Computed values

At the DFT (r2SCAN) level, Cl substituting for Si at the Σ9 (221)[1-10] symmetric tilt grain boundary in fluorite CoSi2 (solute replacing Si at 2.7 Å from the GB plane, coverage of 1 atom per 1.27 nm²) (remark: not checked against measurements) shows a bulk-to-segregation-site energy difference for the solute, substitutional in bulk CoSi2 as reference (negative = exothermic segregation) of -0.08 eV.